Computed values

Compound & Space group & Case & Functional & Result \\
\hline
HfFeIr$_{2}$Co$_{2}$Al$_{2}$ & P$\bar{4}$m2, tetragonal & - & PBEsol+DMFT & largest paramagnetic-state d-shell local moment at long times 2.602 μB; largest instantaneous d-shell moment m$_{inst}$ 2.799 μB \\
MoTaO$_{4}$ & P2/m, monoclinic & - & PBEsol+DMFT & largest paramagnetic-state d-shell local moment at long times 2.693 μB; largest instantaneous d-shell moment m$_{inst}$ 2.885 μB \\
ordered RhAl$_{0.5}$Ga$_{0.5}$ & Fm$\bar{3}$m, cubic & superlattice period 1 + 1 & PBEsol+DMFT & largest paramagnetic-state d-shell local moment at long times 0.044 μB; largest instantaneous d-shell moment m$_{inst}$ 1.141 μB; mass enhancement factor 1.083 \\
ScCoC$_{2}$ & Amm2, orthorhombic & - & PBEsol+DMFT & largest paramagnetic-state d-shell local moment at long times 0.134 μB; largest instantaneous d-shell moment m$_{inst}$ 1.417 μB; mass enhancement factor 1.267 \\